Within HSE06 ΔSCF on r2SCAN geometries, an In atom (with a share of the trapped electrons; neighbours O at 2.14, 2.17, 2.23 and 2.61 Å; nearest metal Zn at 2.66 Å; 2.4 Å from the defect) at interstitial H (charge -1; as a hydroxyl; nearest metals Ga at 2.3 Å, In at 2.4 Å, Ga at 2.6 Å, Zn at 2.6 Å and In at 2.6 Å) in non-crystalline In–Ga–Zn oxide with [In]:[Ga]:[Zn] = 1:2:1 (remark: not checked against measurements; a learned potential made the glass; metals trap two of the electrons, and in HSE06 such forms are almost never as stable as charge +1; includes a lasting rearrangement of the glass; without the cell's charged background, about 0.2 eV higher per unit of positive charge) is found to have an In 3d XPS binding energy shift vs. the mean over In atoms in the defect-free film of -0.50 eV.
Within LAK ΔSCF on r2SCAN geometries, a metal with a share of the trapped electrons at an O vacancy (charge 0) in a-InGaZnO₄ (cooling rate 3 K/ps) (remark: not checked against measurements; a learned potential made the glass; some sites may ionize in a larger cell; some sites include a lasting rearrangement of the glass) is found to have an In 3d core-level shift (CLS) averaged over 18 In sites and referenced to the mean In binding energy in the defect-free film of -0.35 eV, an In 3d binding energy minus its mean value in the defect-free film (minimum over 18 In sites) of -0.82 eV, a shift in In 3d core-electron binding energy (ΔCEBE) from the In average of the film without defects, maximum of 18 indium sites of 0.06 eV, a site-to-site variation (1σ) in the In 3d core-level shift across the 18 sites where the atom in question is In of 0.30 eV, an In 3d core-level shift (CLS) averaged over the 8 sites with 4 O as bonded neighbours and referenced to the mean In binding energy in the defect-free film of -0.30 eV and an In 3d core-level shift (CLS) averaged over the 8 sites with 5 O as bonded neighbours and referenced to the mean In binding energy in the defect-free film of -0.45 eV.
An In atom (with a share of the trapped electrons; neighbours O at 2.17, 2.18, 2.18 and 2.28 Å; nearest metal Zn at 2.86 Å; 1.93 Å from the defect) at an O vacancy (charge 0; the missing O was bonded to 2 In and 2 Zn; nearest metals Zn at 1.6 Å, Zn at 1.8 Å, In at 1.9 Å, In at 2.8 Å and Zn at 2.9 Å) in amorphous In-Zn oxide (In:Zn = 1:3) was studied in LAK ΔSCF on r2SCAN geometries (remark: not checked against measurements; a learned potential made the glass), where its In 3d XPS binding energy shift vs. the mean over In atoms in the defect-free film equals 0.04 eV.
An In atom (neighbours O at 2.06, 2.09, 2.09 and 2.13 Å; nearest metal Zn at 3.20 Å; 2.48 Å from the defect) at an O vacancy (charge +2; the missing O was bonded to 1 In, 1 Ga and 1 Zn; nearest metals Zn at 2.1 Å, Ga at 2.4 Å, In at 2.5 Å, In at 3.0 Å and Zn at 3.0 Å) in amorphous In-Ga-Zn oxide (In:Ga:Zn = 4:2:3) was studied in HSE06 ΔSCF on r2SCAN geometries (remark: not checked against measurements; a learned potential made the glass; without the cell's charged background, about 0.2 eV higher per unit of positive charge), where its In 3d XPS binding energy shift vs. the mean over In atoms in the defect-free film equals 0.64 eV.